According to HSE06, a Cᵢ center in 2H-tungsten disulfide (remark: a lower state may be missing; this method missed its lab check on levels) has a zero phonon line (electron capture at charge 0) of 0.90 eV, a relaxation energy (electron capture at charge 0) of 0.50 eV, a mean phonon energy (electron capture at charge 0) of 28 meV, a lower bound on the Huang Rhys factor (electron capture at charge 0) of 17.8, a classical barrier to nonradiative capture (electron capture at charge 0) of 0.08 eV and an emission peak if radiative (electron capture at charge 0) of 0.40 eV.

According to optB88-vdW//rev-vdW-DF2, acac ligand loss from Al(C₂H₅)(acac)* to give Al(C₂H₅)* and acac* on RhAl(110) with Al/Rh termination (acac: acetylacetonate) (remark: this method puts whole depositions too far uphill) has a reaction energy (each species adsorbed separately) of 0.94 eV.

According to r2SCAN, an In atom (bonded to 4 O; to 5 O without the defect; 2.58 Å from the defect) at an O vacancy (charge +2; the missing O was bonded to 1 In, 1 Ga and 1 Zn; nearest metals In at 2.6 Å, Zn at 2.9 Å and Zn at 3.4 Å) in amorphous InGaZnO4 of low density (5.24 g/cm³) (remark: such values missed their lab check, which had only other elements; a learned potential made the glass; includes a lasting rearrangement of the glass) has a quadrupole coupling C_Q of ¹¹⁵In of 384 MHz and a field-gradient asymmetry η of 0.64.

At the r2SCAN+rVV10 level, RuO4 adsorbed on amorphous HfO₂ with 6.7 × 10¹⁴ F atoms/cm² (1.19 nm² cell) (remark: one patch of a glass that a learned potential made; the slab has a lower form) shows a change in the cell's dipole moment on adsorption (positive if its positive end points outward) of 0.18 e Å, a zero-point correction to the adsorption energy of 0.02 eV and a harmonic entropy of adsorption (250 °C, 1 bar) of -150 J/(mol K).

At the r2SCAN molecular dynamics level, the recoil ejection of O from the surface of amorphous SiO2 with 4.1 Si-CH3 per nm² (kick along the outward normal to the O atom, which has 2 O-Si bonds to the surface and lies 1.86 Å below the highest atom, 1.45 nm² cell at 0 K, one trajectory after a recoil of 10.5 eV) (remark: a learned potential made the glass) shows a gain in potential energy (at 86.98 fs) of 9.40 eV, a gain in potential energy (at 107.98 fs) of 9.47 eV and a gain in potential energy (at 127.48 fs) of 9.15 eV.

According to transition-state theory on HSE06-D3(BJ)//r2SCAN+rVV10, the etch step (*Si)2SiCl2 + HF(g) → (*Si)SiCl2F + *SiH (HF breaking the Si-Si back bond; once the site has reacted with 1 Cl2) on Si(100)-(2×1), with one Cl on each dimer atom (1.18 nm² cell) (remark: r2SCAN+rVV10 missed its lab check on barriers; includes the strain of a crowded layer) has a log10 of the rate of crossing the barrier in s⁻¹ (from the gas at 1 Torr, per free site, 25 °C) of -15.8, a log10 of the rate of crossing the barrier in s⁻¹ (from the gas at 1 Torr, per free site, 250 °C) of -8.0, a log10 of the rate of crossing the barrier in s⁻¹ (from the gas at 1 Torr, per free site, 600 °C) of -3.7 and a log10 of the rate constant of crossing the barrier in s⁻¹ (from the adsorbed state, 25 °C) of -8.9.

At the rev-vdW-DF2 level, AlH(N(CH3)3) adsorbed on Al/Ni-terminated NiAl(110) (remark: this method missed its lab check) shows a formation energy (against Al(s), CH4(g), NH3(g) and H2(g)) of 1.13 eV.

According to RPBE//r2SCAN+rVV10, initially unpassivated TiN(100) with fluorine adsorbed to an areal density of 2.8 atoms/nm² (0.71 nm² cell) has a work function of 4.26 eV and a change in work function from the unmodified surface of 1.63 eV.

At the r2SCAN+rVV10 level, (diethylamino)trimethylsilane adsorbed on clean (111) surface of copper (0.88 nm² cell) shows a change in the cell's dipole moment on adsorption (positive if its positive end points outward) of 0.47 e Å, a change in work function on adsorption of -0.95 eV, a zero-point correction to the adsorption energy of -0.04 eV and a harmonic entropy of adsorption (250 °C, 1 bar) of -182 J/(mol K).

According to r2SCAN+rVV10, a C atom (in C8H10ORu; bonded to O and Ru, and to 2 Ru of the surface) of reacted RuCpEt(CO)2 (split into C8H10ORu (on Ru) and CO (on Ru)) on pristine ruthenium (0001) substrate (coverage 0.99 per nm²) (remark: other products may be lower) has a bond length C-O of 1.22 Å, a bond length C-Ru of 1.93 Å, a shortest bond length C-Ru (to the surface) of 2.06 Å, a longest bond length C-Ru (to the surface) of 2.61 Å and a height above the adsorbate-free surface's top heavy atom of 1.8 Å.

At the rev-vdW-DF2 level, Al(CH₃)₂Cl(ads) on Mo(110) (remark: some starts fell apart, so it may be short-lived) shows a zero-point energy change on adsorption of -0.01 eV, a net Bader charge on the adsorbate of -0.31 e, a work function change on adsorption (one adsorbate per 1.12 nm²) of -0.47 eV and a highest harmonic wavenumber of the adsorbate of 3009 cm-1.

At the r2SCAN+rVV10 in VASP level, GeH4 adsorbed on Ge(100)-(2×1), with one Cl on each dimer atom (coverage 0.78 per nm², intact) (remark: not checked against measurements) shows an adsorption energy (negative if bound) of -0.15 eV.

At the ωB97M-V//ωB97X-D3(BJ) level, gaseous VCl2 (name: vanadium dichloride) shows a ground-state spin multiplicity of 4.

At the TASK on r2SCAN geometries level, ZnO (P63mc) with Zr on 2.08% of the Zn sites (8.8×10²⁰ cm⁻³) (periodic array of neutral dopants, at the undoped r2SCAN lattice, no spin-orbit coupling) (remark: the same calculation in HSE06 missed its lab check) shows a theoretical change in the band gap on doping (between the host-like band edges) of -0.079 eV.

According to LDA, tetragonal P42/nmc Hf₀.₅Zr₀.₅O₂ with Ge substituting 6.25% of the cations (clamped to the polar phase's (001) plane at -3% biaxial strain, in its own lowest orientation, one quasi-random Hf15Zr15Ge2O64 cell) (remark: the same calculation in r2SCAN+rVV10 missed its lab check; the tetragonal cell is distorted, and is tetragonal only on average) has a mean static permittivity (at fixed strain) of 29.5, a static permittivity normal to the film (at fixed strain, with its fourfold axis along the film's normal) of 18.6, a lowest principal static permittivity (at fixed strain) of 18.6, a middle principal static permittivity (at fixed strain) of 32.3 and a highest principal static permittivity (at fixed strain) of 37.8.

According to r2SCAN-D4//ωB97X-D3(BJ), the gas-phase dissociative ionization e⁻ + SiF2(OEt) → SiF2 + OEt⁺ (rearranged) + 2 e⁻ (remark: not checked against measurements) has a thermochemical threshold energy at 0 K of 9.40 eV.